Task: estimate the HSE result for Bi2S5Sn2 (P-3m1).
Answer: calculated single-layer band gap 0.77 eV